We ran r²SCAN on Y₄CO₂Se₂ (R-3m) and found that its ΔH_f is -2.52 eV per atom.